Q: What does B2GP-PLYP-D3(BJ)//ωB97X-D3(BJ) give for the gas-phase dissociation MoO2Et → Mo(O)Et + O (remark: not checked against measurements)?
A: The bond dissociation energy at 0 K is 7.04 eV.

Task: estimate the r²SCAN result for an O atom (bonded to 2 In and 2 Zn; 3.28 Å from the defect) at an O vacancy holding one H (charge +1; as H on metal; the missing O was bonded to 2 In and 2 Zn; nearest metals Zn at 1.7 Å, In at 2.5 Å, In at 2.7 Å, Zn at 2.8 Å and Ga at 3.1 Å) in amorphous phase of In-Ga-Zn-O with 5:1:3 cation stoichiometry (remark: such values missed their lab check; a learned potential made the glass; includes a lasting rearrangement of the glass).
Answer: quadrupole coupling C_Q of ¹⁷O 3.22 MHz and field-gradient asymmetry η 0.42

Q: What does LAK on r²SCAN geometries give for Ta-doped InGaZnO4 (R3m, 6.25% of Ga sites, 7.7×10²⁰ cm⁻³) (crystal with separate Ga and Zn layers, neutral dopants in a periodic supercell, undoped r2SCAN lattice parameters, without SOC) (remark: the same calculation in HSE06 missed its lab check)?
A: The Fermi level above the valence band edge is 3.361 eV, the rise of the absorption edge is 1.405 eV, the optical effective mass of the electrons is 0.510 m_e and the unscreened plasma energy is 2.04 eV.

Task: estimate the PBEsol at r²SCAN's lattice result for a H–C defect pair (H_i–C_Si) in low quartz (O2Si) (charge -1, C1 symmetry, local vibrational mode: the 3rd highest of 6, a bend or wag of H across its bond to C).
Answer: harmonic wavenumber 1395 cm-1

Q: What does RPBE on r²SCAN geometries give for Cu diffusion by exchange with a vacancy in cubic NZr (No. 225) (substitutional on the N site, paired with V_N) (remark: the same calculation in r2SCAN missed its lab check)?
A: The activation energy of diffusion at a fixed vacancy concentration is 2.73 eV.

Q: What does r²SCAN+rVV10//rev-vdW-DF2 give for the reaction Mo(CH2CHCH2)2* → Mo(CH2CHCH2)(CH2CHCH)* + H* on Mo(110) (remark: this method puts whole depositions too far uphill)?
A: The reaction energy (each species adsorbed separately) is -0.04 eV.

Q: What does r²SCAN ΔSCF on r²SCAN+rVV10 geometries give for a surface N atom (bonded to 3 H and Si; donating an H bond to Br, donating an H bond to N; level with the adsorbate-free surface's top heavy atom) beside reacted HBr (split into Br (with no bond to the surface) and H (on N)) on NH2/H-terminated Si(100)-(2×1) (one of each per dimer, all NH2 on the same side of the dimer row) (adsorbed at a surface density of 0.85 × 10¹⁴ per cm²) (remark: its lab check passed, but had no case like this; other products may be lower)?
A: The core-level N 1s binding energy (from the vacuum level of the adsorbate-free surface, calibrated to one measured line) is 404.67 eV.

Q: What does r²SCAN on HSE06 geometries give for a C–P defect pair (C_i–P_Si) in 4H-CSi (4H polytype, charge +1, spin 1, on the hexagonal site of Si, about Cs symmetry, nucleus: C with 4 Si at 1.84 to 1.90 Å, 3.67 Å from the atom with the most spin, mean of 2 alike)?
A: The net spin on the atom (in its Voronoi cell) is 0.033 electrons.

Task: estimate the DFT-LDA result for polar orthorhombic (Pca21) HfO2 with Al on 18.8% of the cation sites and compensating vacancies on 4.69% of the O sites (stress-free, one quasi-random Hf26Al6O61 cell, lowest unconstrained path found for polarization reversal in 32 formula units) (remark: not checked against measurements; the polar phase is strongly distorted).
Answer: switching barrier 11.0 meV per formula unit

Q: What does rev-vdW-DF2 give for C2_ads on ruthenium (10-11) (remark: this method missed its lab check)?
A: The formation energy (against CH4(g) and H2(g)) is 2.58 eV.

Task: estimate the HSE06 (partly with r²SCAN force constants) + T-matrix and Boltzmann transport result for Al substituting for Ge (Al_Ge) in zinc-blende GeSi (ordered model, q = -1, n_def = 1×10²⁰ cm⁻³, without phonon-carrier scattering) (remark: the same calculation in r2SCAN missed its lab check on dopants that give free carriers; the real, disordered material conducts heat much less well).
Answer: mean phonon-defect scattering rate (0.5 THz) 0.0064 ns⁻¹, mean phonon-defect scattering rate (1 THz) 0.10 ns⁻¹, mean phonon-defect scattering rate (1.5 THz) 0.51 ns⁻¹, mean phonon-defect scattering rate (2 THz) 1.9 ns⁻¹, mean phonon-defect scattering rate (3 THz) 19 ns⁻¹ and mean phonon-defect scattering rate (4 THz) 30 ns⁻¹

Q: What does rev-vdW-DF2//r²SCAN+rVV10 give for the removal of one surface atom as H2O(g) on reconstruction of the F-bearing fluorinated (10-10) face of hexagonal wurtzite ZnO, after HF adsorption (4.5 molecules nm⁻²) (cell area 1.34 nm²) (remark: not checked against measurements; a rebuilt layer, which a real surface needn't reach; an upper bound)?
A: The removal energy (at the easiest site found, with any ligands taken from the surface) is 1.26 eV.

Q: What does HSE give for an adatom of Ti on free-standing monolayer antimonene (buckled honeycomb) (remark: such sites, shapes and spins missed their lab check)?
A: The net spin moment (charge +1) is 1 μB, the distance from the Ti atom to its nearest neighbour, Sb (charge +1) is 2.74 Å, the Bader charge of the Ti atom (charge +1) is 1.26 e, the net spin moment (charge 0) is 2 μB, the distance from the Ti atom to its nearest neighbour, Sb (charge 0) is 2.71 Å and the Bader charge of the Ti atom (charge 0) is 1.14 e.

Q: What does B2GP-PLYP-D3(BJ)//ωB97X-D3(BJ) give for the gas-phase dissociative electron attachment e⁻ + InMe2(NC4H8) → InMe2⁻ + NC4H8 (ligand: pyrrolidino) (remark: not checked against measurements)?
A: The thermochemical threshold energy at 0 K is 1.47 eV.

Task: estimate the harmonic transition-state theory on r²SCAN+rVV10//rev-vdW-DF2 result for the reaction SiN(C(CH3)(NCH3))(CH3)* → Me-amd* + Si* on Ni-terminated δ-Ni2Si(100) (axes b < a < c) (Me-amd: N,N'-dimethylacetamidinate) (remark: the same calculation in rev-vdW-DF2 missed its lab check on barriers; the surface itself rearranges).
Answer: log10 of the forward rate constant in s⁻¹ (200 °C) 6.0, log10 of the forward rate constant in s⁻¹ (300 °C) 7.1, log10 of the forward rate constant in s⁻¹ (400 °C) 7.9 and log10 of the backward rate constant in s⁻¹ (300 °C, per site at unit coverages) 8.8

Q: What does scalar-relativistic Hartree-Fock give for an isolated pair of neutral He and Hf atoms (lowest electronic state found, classical scattering by the repulsive part of the potential, by centre-of-mass energy) (remark: not checked against measurements)?
A: The momentum-transfer cross section (at 100 eV) is 1.75 Å², the momentum-transfer cross section (at 300 eV) is 0.892 Å², the momentum-transfer cross section (at 1000 eV) is 0.380 Å² and the momentum-transfer cross section (at 3000 eV) is 0.154 Å².